1. SrHfO3 in the perovskite structure with 1 H_i and 1 Hf-site Sc per 8 f.u., lowest-energy configuration found, zero stress, space group P1, pseudocubic axes a ≤ b ≤ c, single-domain response at 0 K and constant strain: DFT-LDA (remark: the same calculation in r2SCAN+rVV10 missed its lab check) directionally averaged static relative permittivity ε_r 26.4, ε_a(0) 24.3, b-axis static k value 26.0, static dielectric constant along c 29.0
2. MoO2Cl2 + Al → MoO2Cl + AlCl reaction with all species adsorbed on Mo(110): harmonic transition-state theory on optB88-vdW//rev-vdW-DF2 (remark: the same calculation in rev-vdW-DF2 missed its lab check on barriers; the barrier may be too low, as DFT didn't follow the whole path) log10 of the forward rate constant in site⁻¹ s⁻¹ at 200 °C and unit coverages 4.9, log10 of the forward rate constant in site⁻¹ s⁻¹ at 300 °C and unit coverages 6.3, log10 of the forward rate constant in site⁻¹ s⁻¹ at 400 °C and unit coverages 7.2, log10(k_rev/s⁻¹) at 300 °C, per site at unit coverages 4.6
3. α-quartz germanium dioxide, vacant O site (Va_O), charge +1, spin 1/2, about C1 symmetry, nucleus: O with 2 Ge at 1.74 to 1.77 Å, 1.77 Å from the atom with the most spin, the lower in isotropic coupling's size of 2 such: r2SCAN on HSE06 geometries (remark: this charge is never the stable one) e²qQ/h for ¹⁷O -6.51 MHz, Voronoi spin population of the atom 0.127 electrons
4. wet-etch step in which aqueous F⁻ breaks the Zr-O bond of the ZrO2 cluster model ZrF3-OZr(OH)3, 1 M etchant, 3 more waters treated explicitly, bond from the metal to the incoming group forms first: LC-ωPBE-D3(BJ)/SMD//B3LYP-D4 (remark: this method missed its lab check; the change with temperature is unreliable; the metal has fewer neighbors than in many solids, so may react far more easily than its film; the metal may hold too few waters; ωB97M-V's barriers on metals are below measured ones; forms with a further bridge, which can be much lower, were left out) log10 k (Eyring, per bond, k in s⁻¹, 80 °C, 1 M etchant) 2.4
5. gaseous Co(CO)4⁺, triplet, cation of: tetracarbonylcobalt: B2GP-PLYP-D3(BJ)//ωB97X-D3(BJ) (remark: a ground state's spin is unsure) S–T gap E_singlet − E_triplet (without ZPVE) -0.09 eV
6. Pca2₁ ZrO2 with 6.25% Ti on the cation sites, (001) film under -1% biaxial strain, one quasirandom Zr30Ti2O64 supercell, lowest of the unconstrained polarization-reversal paths found, 32 f.u. reversed: DFT (PBEsol) (remark: not checked against measurements; the path passes a structure below both polar states) energy barrier to polarisation reversal, ΔE_b 28.8 meV per formula unit
7. α-PbO2 phase of TiO2 with 1 P substituting for Ti and 1 N for O per 8-formula-unit cell, most favorable arrangement found, P1 symmetry, no external stress: HSE06 on r2SCAN+rVV10 geometries (remark: not checked against measurements; the α-PbO2-type cell's phonons weren't tested) calculated band gap 3.45 eV
8. bare GaN(11-20), reaction AlCl3(g) → AlCl2* + Cl* (dissociative adsorption; AlCl2 goes to the N atom and Cl to the Ga atom) at two bonded surface atoms (bare Ga and bare N), cell area 1.14 nm²: rev-vdW-DF2//r2SCAN+rVV10 (remark: r2SCAN+rVV10 missed its lab check on barriers) ΔE‡ relative to the adsorbed reactants 1.54 eV, transition-state energy relative to the separated reactants -1.57 eV, reverse activation barrier E_a,r 0.19 eV